1. SiCl<sub>3</sub>N(CH<sub>3</sub>)<sub>2</sub>(ads) → SiCl<sub>2</sub>N(CH<sub>3</sub>)<sub>2</sub>(ads) + Cl(ads) on TiSi(210): non-spin-polarized r2SCAN+rVV10//rev-vdW-DF2 in VASP (remark: the same calculation in rev-vdW-DF2 missed its lab check; these minima needn't be the lowest) reverse barrier from the local minimum just after the transition state 1.302 eV